DFT results

At the r2SCAN level, monoclinic LaTa₂VO₉ [P2₁] shows a net magnetic moment μ of 0.00 μB/atom.
According to r2SCAN+rVV10, triclinic GdBi₁₇As₆Te₁₈ [P1] (remark: the magnetic order is undecided) has a net magnetic moment μ of 0.17 μB/atom.
According to r2SCAN, orthorhombic Y₅AgCdBi [Fmmm] has a net magnetic moment μ of 0.00 μB/atom.
According to r2SCAN, cubic CsPb₂₆HSe₂₆ [Fm-3m] has a net magnetic moment μ of 0.00 μB/atom.
At the r2SCAN level, tetragonal BaMn₃Co₈Ge₃As₂ [P-4m2] (remark: the magnetic order is undecided) shows a net magnetic moment μ of 1.32 μB/atom.
According to r2SCAN+U, CsCoSiO4 [Pna21] has a net magnetic moment μ of 0.00 μB/atom.
According to r2SCAN+rVV10, alpha-SnS [Pnma] has a net magnetic moment μ of 0.00 μB/atom.
According to r2SCAN+rVV10, Ba5Hg3O [I4/mcm] has a net magnetic moment μ of 0.01 μB/atom.
According to r2SCAN, monoclinic Ag₁₆Cd₇TcSi₈Te₈Se₂₄ [Cm] has a net magnetic moment μ of 0.00 μB/atom.
At the r2SCAN+rVV10 level, monoclinic Na₂HfO₃ [C2/m] shows a net magnetic moment μ of 0.00 μB/atom.
According to HSEsol, cubic Mg₃ZnSe₄ [P-43m] has a net magnetic moment μ of 0.00 μB/atom.
At the r2SCAN level, orthorhombic NiCo₂AsTe₂ [Cmcm] shows a net magnetic moment μ of 0.00 μB/atom.
At the r2SCAN level, cubic BaPtSn [P2₁3] shows a net magnetic moment μ of 0.00 μB/atom.
At the r2SCAN+rVV10 level, monoclinic CsSeS [C2/c] shows a net magnetic moment μ of 0.00 μB/atom.
At the r2SCAN+rVV10 level, monoclinic UO₂(SO₄) [C2/m] shows a net magnetic moment μ of 0.00 μB/atom.
At the HSE06+D3 level, rhombohedral Mg₃Sc₂Al₈Te₈S₁₀ [R-3m] shows a net magnetic moment μ of 0.00 μB/atom.
According to r2SCAN+rVV10, monoclinic CaTb₂Al₂GeTe₈ [P2₁/m] (remark: 4f moments left out) has a net magnetic moment μ of 0.00 μB/atom.
According to HSEsol, orthorhombic Ti₂GeO₆ [Ibam] has a net magnetic moment μ of 0.00 μB/atom.
According to r2SCAN, rhombohedral Hf₄Ti₃In₂PbB₆N₂ [R-3m] has a net magnetic moment μ of 0.00 μB/atom.
According to r2SCAN, monoclinic KNaPb₄Bi₂Se₄S₄ [P2/m] has a net magnetic moment μ of 0.00 μB/atom.
At the r2SCAN level, hexagonal Be₂HfN₂ [P6₃/mmc] shows a net magnetic moment μ of 0.00 μB/atom.
At the HSE06 level, post-perovskite Fe₂O₃ shows a net magnetic moment μ of 0.00 μB/atom. Experiment gives Fe2O3 (maghemite (γ)) a saturation moment per atom of 0.486 μB (0 K).
According to r2SCAN+rVV10, Sr3Cd2As2Se2 [R-3m] has a net magnetic moment μ of 0.00 μB/atom.
According to r2SCAN, LiSr4GdAg6(AsO4)6 [P-1] (remark: the magnetic order is undecided) has a net magnetic moment μ of 0.17 μB/atom.